## Be<sub>2</sub>CuInTe<sub>4</sub> (I-42m, tetragonal)
PBEsol results
stiffness matrix element C13: 42.99 GPa
stiffness matrix element C33: 81.53 GPa
stiffness matrix element C44: 36.66 GPa
ν<sub>H</sub>: 0.285
isotropic aggregate V<sub>P</sub>: 4.030 km/s
aggregate shear-wave velocity V<sub>S</sub>: 2.211 km/s